First-principles data

HSE gives Er2MoO5 (P42/m) (remark: 4f levels left out) a calculated band gap of 1.44 eV.